DFT results

## Pt2 Rh1, slab cut parallel to the (001) plane, around 12 Å in thickness
r2SCAN results
work function: 5.49 eV

## (110) Mo3 Nb1 Ta2 surface [P4/mmm], 9.0 Å thick
HSE06 results
work function: 4.64 eV

## ScVO3 [Pnma], (001) surface, 10.0 Å film
r2SCAN results
remark: doubtful
work function: 3.63 eV

## (0001) In2 Te1 surface [P3̄m1], 22.1 Å thick
LDA results
work function: 4.19 eV